Computed values

Compound & Space group & Case & Theory & Calculated widest gap near the Fermi level [eV] & Calculated gap between filled and empty levels [eV] \\
\hline
orthorhombic ordered AlP$_{0.5}$As$_{0.5}$ & Pmm2 & antimony incorporated on the arsenic sublattice (SbAs) (site 3 of 3), on 1 of 6 sublattice sites & AM05 & 1.128 & 1.128 \\